First-principles data

1. ordered Ge0.125Si0.875 [Pm]: Tersoff (force field) volume per atom 20 A^3/atom
2. ordered Cs0.5Rb0.5PbI3 [P4/mmm]: PBEsol volume per atom 49 A^3/atom